Computed values

formula & symmetry & system & functional & DOS at EF [states/eV per atom] \\
\hline
Pb2Si2Ge3C & Fmm2 & on the lattice of Sn2Si2Ge3C & DFT-PBE & 0.141 \\